Computed values

When neutral antisite S on the Pb sublattice in galena (lead sulfide) (supercell of 32 atoms, under sulfur-rich conditions) is calculated with rSCAN (remark: doubtful: it includes the strain energy of another functional's geometry), the energy of formation is 1.76 eV.
When neutral antisite Nb on the W sublattice (next to 3 S and 3 Se) in Nb2S5Se3W2 (P3m1) (48-atom supercell, referenced to the pure elements) is calculated with r2SCAN+D3(BJ) (remark: doubtful: the cell isn't fully relaxed), the energy of formation is -1.05 eV.
We ran PBE on a neutral Mg interstitial in Mg2Zn3O5 (R3m) (30-atom cell, from the pure elements) and found that its energy of formation is 0.74 eV.
When a neutral As-on-P antisite in CuPt-ordered In2PAs (R3m) (28-atom cell, from the pure elements) is calculated with r2SCAN, the energy of formation is -0.06 eV.
We ran PBE on neutral antisite Te on the In sublattice (6-fold site) in In3Te4 (Fd-3m) (supercell of 28 atoms, under indium-rich conditions) (remark: doubtful: it includes the strain energy of another functional's geometry) and found that its energy of formation is 2.19 eV.
When a neutral O vacancy (next to 1 Ir and 2 Ti) in TiIrO4 (P-421m) (24-atom cell, from the pure elements) is calculated with r2SCAN, the energy of formation is 3.53 eV.
We ran PBE on a neutral F vacancy defect (site 2 of 3) in indium(I) tetrafluoroborate (InBF4) (Pnma) (24-atom supercell, referenced to the pure elements) and found that its energy of formation is 5.76 eV.
When a neutral Ga vacancy defect in AlGaO3 (R32) (40-atom supercell, referenced to the pure elements) is calculated with PBE+D3(BJ) (remark: doubtful: it includes the strain energy of another functional's geometry), the energy of formation is 9.29 eV.
We ran PBEsol on a neutral As-on-Ge antisite in ZnGeAs2 (R3m) (28-atom cell, from the pure elements) and found that its energy of formation is 0.74 eV.
When a neutral Ga-on-Cr antisite in CrGaO3 (R3c) (40-atom cell, from the pure elements) is calculated with r2SCAN, the energy of formation is 0.79 eV.
When a neutral Te vacancy defect (site 1 of 2) in Ge4SSeTe2 (Pm) (32-atom supercell, referenced to the pure elements) is calculated with PET-OMat-S (machine-learned potential) (remark: doubtful: it includes the strain energy of another functional's geometry), the energy of formation is 1.83 eV.
We ran PBEsol on neutral antisite C on the Si sublattice (site 4 of 5) in C6Si5Sn (P3m1) (48-atom supercell, referenced to the pure elements) and found that its energy of formation is 4.26 eV.
We ran PBE+D4 on a neutral vacancy (site 1 of 8) in rubidium (Rb) (P1) (24-atom supercell, referenced to the pure elements) and found that its energy of formation is 0.28 eV.
When a neutral K self-interstitial in K2NbO6Ta (P4/mmm) (30-atom supercell, referenced to the pure elements) is calculated with PBE, the energy of formation is 5.23 eV.
We ran PBEsol on a neutral Cr vacancy in spinel CdCr2Se4 (Fd-3m) (28-atom cell, from the pure elements) and found that its energy of formation is 2.81 eV.
When a neutral O vacancy (next to 6 Mg) in Mg2ZnO3 (P-3m1) (24-atom cell, from the pure elements) is calculated with r2SCAN, the energy of formation is 7.33 eV.
When a neutral Al vacancy defect (site 2 of 2) in beta-aluminum fluoride (supercell of 24 atoms, under fluorine-rich conditions) is calculated with PBEsol, the energy of formation is 3.60 eV.
We ran SevenNet-l3i5 (machine-learned potential) on a neutral Te vacancy defect in Cd3S2Te (P3m1) (-3% biaxial epitaxial strain on (0001) (ordered-phase indexing), 24-atom simulation cell, elemental phases as reference) and found that its energy of formation is 0.67 eV.
When the neutral O interstitial in platinum ditelluride (PtTe2) (P-3m1) (supercell of 27 atoms, under platinum-rich conditions) is calculated with MACE-MPA-0 (machine-learned potential) (remark: doubtful: it includes the strain energy of another functional's geometry), the energy of formation is 0.21 eV.
We ran r2SCAN+D3(BJ)-ATM+SOC on a neutral As vacancy (site 1 of 2) in Ga2PAs (Cm) (32-atom cell, from the pure elements) (remark: doubtful: it includes the strain energy of another functional's geometry) and found that its energy of formation is 3.99 eV.
When a neutral S-on-Mg antisite (site 7 of 8) in MgS (P3m1) (64-atom cell, Mg-rich) is calculated with PBE, the energy of formation is 7.86 eV.
When a neutral Ti vacancy defect in rock-salt titanium nitride (supercell of 32 atoms, under titanium-rich conditions) is calculated with PBEsol, the energy of formation is 3.93 eV.
When a neutral O vacancy defect (next to 1 Si) in Mg2O6SiTi (Cm) (30-atom supercell, referenced to the pure elements) is calculated with PBE, the energy of formation is 5.74 eV.
When the neutral O interstitial in InN3Sc2 (Immm) (biaxially strained by +2.4% in the (001) plane ({110} in cubic notation), cell of 30 atoms, elemental reference states) is calculated with PBE (remark: doubtful: it includes the strain energy of another functional's geometry), the energy of formation is 0.74 eV.